Calculated properties

## MgCoMn3O8 (C2/m)
r2SCAN+U results
effective density of valence states at 300 K: 5.9e+19 per cm³
distance to the next valence band of its spin: 1.06 eV
distance to the valence top of the other spin: 1.02 eV

## FeNpO4 (P2_1/c)
r2SCAN+U results
distance to the next valence band of its spin: 0.66 eV

## LaPtIn2 (Cmcm)
DFT (r2SCAN) results
nearest neighbours (Pt–In): 2.80 Å
nearest neighbours (La–Pt): 3.11 Å

## Ba2Ga2Ge (C2/m)
DFT (r2SCAN) results
resistivity times mean free path along worst axis: 78.6 ×10⁻¹⁶ Ω m²